In₆SeS₃ (Pm, No. 6) by DFT (r2SCAN) → E_f -0.5 eV/atom
NbHf₂As (P4/mmm, No. 123) by PET-OMat-S (machine-learned potential) → E_f -0.4 eV/atom
Hg4STe3 (P3m1) by DFT (r2SCAN) → E_f -0.2 eV/atom
In₂Zn₂CdO₆ (R3m, No. 160) by DFT (LDA) (remark: doubtful: it includes the strain energy of another functional's geometry) → E_f -1.5 eV/atom